First-principles data

PBE gives ordered K0.5Na0.5 (Pm-3m) a compression modulus of 7 GPa.

revPBE gives the Cd3S2Se (11-20) surface (P3m1) (6.4 Å slab) an electron affinity of 3.88 eV.

PBEsol gives a N-for-O substitution (N_O) (site 2 of 3) in NbTi3O8 (Cmmm) (N doping level: 12.5%) a density of states N(E) averaged over approximately EF ± 0.4 eV of 0.000 states/eV per atom.

r2SCAN gives Br substituting for Cl in TlCl (Cmcm) (1 in 12) a unit-cell edge length a of 4.246 Å, a unit cell dimension b of 12.16 Å, a c lattice constant of 4.794 Å, a ⟨dNN⟩ (dopant site, 5-fold coordination) of 3.256 Å and a relative variation of the volume per atom of 1.017 %.

PBE+D3(BJ) predicts that ordered In0.5Ga0.5Te (P63mc) has an atomic volume of 32.6 A^3/atom.

In experiments on NiO (NaCl type, Fm-3m), the work function is 5.55 eV. optB86b-vdW predicts that the (110) surface of NiO (Fm-3m) (5.7 Å film) (remark: doubtful) has a workfunction of 5.18 eV.

r2SCAN gives an ultrathin sheet of ScGe2SbS5 (P3m1) (1 layer thick) (remark: doubtful) an electron affinity of 5.59 eV.

PBE predicts that the NiIn2 (101) surface (I4/mcm) (8.4 Å slab) has a γ_surf of 0.66 J/m^2.

PBE predicts that the LaAu2Sn (110) surface (Fm-3m) (10.3 Å slab) has a workfunction of 3.63 eV.

PET-OMat-S (machine-learned potential) predicts that K4CdAs2 (R-3m) has a C44 of 4.93 GPa, a ν_VRH of 0.283, a polycrystalline longitudinal sound velocity of 3.055 km s⁻¹, a transverse elastic wave velocity in the polycrystal of 1.680 km s⁻¹ and a θD from the mean sound velocity of 163.6 K.

HSE06 predicts that the neutral Se self-interstitial (Se_i) in Na3AlGeSe (Cc) (periodic cell with 24 atoms) has a calculated largest Eg near the Fermi energy of 0.924 eV and a calculated gap between the highest occupied and lowest unoccupied levels of 0.924 eV.

PBEsol predicts that the (001) face of Si (silicon) (slab thickness 16.3 Å, H-passivated) has an electron affinity of 4.03 eV.

HSE06@PBE predicts that an ultrathin sheet of ordered In0.5Ga0.5Se (P-3m1) (thickness of 2 layers) has an electron affinity of 4.13 eV.

PBEsol predicts that LiHF2 (R-3m) has an atomic volume of 8.4 A^3/atom.

HSE06@PBE gives the ordered KCl0.5I0.5 (11-20) surface (R-3m) (11.4 Å slab) an E_vac − E_VBM of 6.02 eV.

PBE predicts that a neutral Hf vacancy in HfZrCN (R3m) (28-atom cell) has a density of states N(E) averaged over approximately EF ± 0.4 eV of 0.173 states/eV per atom.

PBE gives Ta2VC3 (Immm) an atomic volume of 10.6 A^3/atom.

PBE gives TaSiC2 (P63mc) a density of states N(E) averaged over approximately EF ± 0.4 eV of 0.345 states/eV per atom.

SCAN predicts that Mg5Zn3S6SeTe (Cm) has an energy of mixing ΔE_mix (reference states: Zn8S6SeTe and Mg8S6SeTe, both in space group Cm) of 10.93 meV atom⁻¹.

r2SCAN gives the B1 scandium nitride (001) surface (8.9 Å slab) an E_vac − E_VBM of 3.64 eV.

HSE06@PBE gives the ordered Mg0.5Zn0.5O (001) surface (I41/amd) (6.5 Å slab) an electron affinity of 3.06 eV.

HSE06@PBE predicts that AlBN2 (R3m) has a calculated band-gap energy of 4.54 eV.

PBE predicts that Ni3CuAuAg3Sn4 (P2/m) has a density of 9.510 g/cm³, an average nearest-neighbor distance of 2.642 Å, a unit-cell edge length a of 6.425 Å, a unit cell dimension b of 4.128 Å, a c lattice constant of 8.349 Å and a cell angle beta (conventional cell) of 103.1 deg.

LAK gives the (010) surface of NaNO2 (Imm2) (5.4 Å film) an electron affinity of 3.79 eV.